First-principles data

La3YO6 (R-3), (21-34) surface
functional: r2SCAN meta-GGA
ionisation energy: 4.27 eV

K₂SeO₃ (0001) (P3̄, No. 147)
functional: r2SCAN+rVV10
ionisation energy: 4.23 eV

Sn₂La₂O₇ (102̄) (P2₁/c, No. 14)
functional: r2SCAN meta-GGA
ionisation energy: 5.77 eV

Ba6Hf5S16 (I4/mmm), (001) surface
functional: r2SCAN+rVV10
ionisation energy: 4.28 eV

VHfF₆ (100) (Fm3̄m, No. 225)
functional: r2SCAN meta-GGA
ionisation energy: 4.71 eV

Ag₂BaGeS₄ (001) (I4̄2m, No. 121)
functional: r2SCAN meta-GGA
ionisation energy: 5.27 eV

Sc₄Ba₃O₉ (011̄2) (R3̄, No. 148)
functional: r2SCAN meta-GGA
ionisation energy: 4.29 eV

alumotantite (TaAlO₄), (001) slab
functional: r2SCAN meta-GGA
ionisation energy: 8.11 eV